DFT results

BiInGa2O6 [R-3], R-3 order with 100% unlike pairs
functional: DFT-LDA
directionally averaged hole effective mass (harmonic mean): 2.175 m_0

Hg2ZnTe3 [C2], +1% biaxial strain in the (001) plane
functional: RPBE+D3
remark: doubtful
directionally averaged hole effective mass (harmonic mean): 0.524 m_0